DFT results

Within HSE06 on r2SCAN geometries, an O atom (bonded to 1 In and 3 Zn; 3.60 Å from the defect) at an O vacancy holding one H (charge -1; as H on metal; the missing O was bonded to 1 In and 2 Ga; nearest metals Ga at 1.7 Å, Ga at 1.8 Å, In at 2.5 Å, Ga at 3.4 Å and Zn at 3.4 Å) in amorphous InGaZnO₄ generated with a cooling rate of 270 K/ps (remark: such values missed their lab check; a learned potential made the glass; metals trap two of the electrons, and in HSE06 such forms are almost never as stable as charge +1; includes a lasting rearrangement of the glass; the sign means little, as η is near 1) is found to have a ¹⁷O quadrupolar coupling constant C_Q of -1.38 MHz.